{"compound": "Ge(100)-(2×1) passivated with one H per dimer atom, in which 0.8 H/nm² have been swapped for F", "system": "reaction H(surface) + HF(g) → F(surface) + H2(g), periodic surface cell, 1.28 nm² in area", "method": "(RPA+rSE)@PBEsol//r2SCAN+rVV10", "remark": "r2SCAN+rVV10 missed its lab check on metals", "mean reaction energy (from zero up to this coverage) [eV]": -0.59}